DFT results

The Si self-interstitial in alpha-quartz silica (charge +4, atom: O with 3 Si at 1.73 to 1.80 Å, 1.8 Å from the defect) was studied in r2SCAN, where its O Bader charge q (ground state) equals -1.65 e and its Δq_Bader(O) relative to the pristine bulk equals -0.03 e.

A substitutional Au impurity at the Hf site in monoclinic hafnium oxide (charge state -1) was studied in r2SCAN, where its mean Bader charge on the 2 O atoms in the lower-valued of 2 groups at 2.0 Å from the defect centre equals -1.18 e, its O Bader charge averaged over 2 atoms of the type with the higher signed value among 2 types 2.0 Å from the defect center equals -1.11 e, its Bader partial charge q on one oxygen atom lying 2.9 Å from the defect center equals -1.23 e, its average net Bader charge of 3 oxygen atoms at a distance of 3.0 Å from the defect centre equals -1.30 e, its Bader partial charge q on one hafnium atom lying 3.0 Å from the defect center equals 2.64 e and its Bader partial charge q on one oxygen atom lying 3.1 Å from the defect center equals -1.30 e.